Simulation summary

monoclinic Ca$_3$GaLaSb$_4$ [No. 14] | r2SCAN | magnetic moment: 0.00 Bohr magnetons per atom
rhombohedral AlC$_2$Sr [No. 166] | r2SCAN | magnetic moment: 0.00 Bohr magnetons per atom
monoclinic Cl$_2$Pb$_3$Se$_2$ [No. 12] | r²SCAN+rVV10 | magnetic moment: 0.00 Bohr magnetons per atom
Cs2XeF6 [Cmce] | r2SCAN | magnetic moment: 0.00 Bohr magnetons per atom